DFT results

We ran r2SCAN on substitutional Cl at the O site in a-InGaZnO with In:Ga:Zn = 5:1:6 (site: O, original bonds: O–In 2.14 Å, O–In 2.20 Å, O–In 2.21 Å) (remark: a learned potential made the glass; not checked against measurements; one site in one model) and found that its V_O filling energy per ½Cl2 (charge 0 vacant, +1 occupied, ε_F at the CBM, negative if energy is released) is -2.35 eV and its V_O filling energy per ½Cl2 (charge +2 vacant, +1 occupied, ε_F at the CBM, negative if energy is released) is -1.59 eV.
When substitutional Cl at the O site in a-InGaZnO with In:Ga:Zn = 1:3:6 (averaged over sites) is calculated with HSE06 (relaxed in HSE06) (remark: a learned potential made the glass; not checked against measurements), the V_O filling energy per ½Cl2 (charge 0 vacant, +1 occupied, ε_F at the CBM, negative if energy is released) is -1.65 eV and the V_O filling energy per ½Cl2 (charge +2 vacant, +1 occupied, ε_F at the CBM, negative if energy is released) is -2.25 eV.
We ran HISS on substitutional N at the O site in a-InGaZnO with In:Ga:Zn = 1:1:2 (O site, original bond lengths Zn–O 1.98 Å, In–O 2.11 Å, Zn–O 2.13 Å, In–O 2.21 Å) (remark: a learned potential made the glass; not checked against measurements, and a related check on crystals missed; one site in one model) and found that its V_O filling energy per ½N2 (charge 0 vacant, -1 occupied, ε_F at the CBM, negative if energy is released) is -0.41 eV and its V_O filling energy per ½N2 (charge +2 vacant, -1 occupied, ε_F at the CBM, negative if energy is released) is -1.76 eV.
We ran HSE06 (relaxed in HSE06) on fluorine substituting for oxygen in amorphous InGaZnO4 with a low density of 4.75 g/cm³ (averaged over sites) (remark: a learned potential made the glass; not checked against measurements; the sites that gave a value needn't be typical) and found that its V_O filling energy per ½F2 (charge +2 vacant, +1 occupied, ε_F at the CBM, negative if energy is released) is -4.99 eV.
We ran HSE06 on a single N-for-O substitution in amorphous-phase In2O3 (site: O, original coordination: 4 In (2.12, 2.12, 2.18, 2.25 Å)) (remark: a learned potential made the glass; not checked against measurements, and a related check on crystals missed; one site in one model) and found that its V_O filling energy per ½N2 (charge 0 vacant, -1 occupied, ε_F at the CBM, negative if energy is released) is 0.40 eV and its V_O filling energy per ½N2 (charge +2 vacant, -1 occupied, ε_F at the CBM, negative if energy is released) is 1.11 eV.
We ran HISS on nitrogen incorporated in place of oxygen in an amorphous Ga-Zn-O network (Ga-to-Zn ratio of 1 to 5) (site: O, original coordination: 4 Zn (1.89, 1.94, 1.96, 2.19 Å)) (remark: a learned potential made the glass; not checked against measurements, and a related check on crystals missed; one site in one model) and found that its V_O filling energy per ½N2 (charge 0 vacant, -1 occupied, ε_F at the CBM, negative if energy is released) is 0.07 eV and its V_O filling energy per ½N2 (charge +2 vacant, -1 occupied, ε_F at the CBM, negative if energy is released) is -1.11 eV.
When a single N-for-O substitution in amorphous-phase Ga2O3 (site: O, original bonds: O–Ga 1.82 Å, O–Ga 1.87 Å, O–Ga 2.16 Å) is calculated with HISS (remark: a learned potential made the glass; not checked against measurements, and a related check on crystals missed; one site in one model), the V_O filling energy per ½N2 (charge 0 vacant, -1 occupied, ε_F at the CBM, negative if energy is released) is -1.31 eV and the V_O filling energy per ½N2 (charge +2 vacant, -1 occupied, ε_F at the CBM, negative if energy is released) is -3.29 eV.
We ran HISS on nitrogen incorporated in place of oxygen in an amorphous In-Ga-O network (In-to-Ga ratio of 1 to 1) (site: O, original bonds: O–In 2.05 Å, O–In 2.06 Å, O–In 2.09 Å) (remark: a learned potential made the glass; not checked against measurements, and a related check on crystals missed; one site in one model) and found that its V_O filling energy per ½N2 (charge 0 vacant, -1 occupied, ε_F at the CBM, negative if energy is released) is 0.60 eV and its V_O filling energy per ½N2 (charge +2 vacant, -1 occupied, ε_F at the CBM, negative if energy is released) is -1.52 eV.